Simulation summary

DFT-r2SCAN gives the point defect Hᵢ in HfTi₂N₄ [Cmcm] (remark: in a cell of 28 atoms) a binding energy for single-H insertion of 0.26 eV and an effective volume of one added hydrogen atom of 2.5 Å3.

AMSET in r²SCAN with spin-orbit coupling predicts that Sb3AsS6 [Pmc21] (temperature: 300, carriers: electrons, doping: 19) has an AMSET electron drift mobility at T = 300 K of 31 cm²/(V s), an AMSET thermopower at n = 10¹⁹ cm⁻³ and T = 300 K of -224 μV/K and an AMSET power factor at 300 K and optimal electron doping of 6.0 μW/(cm K²).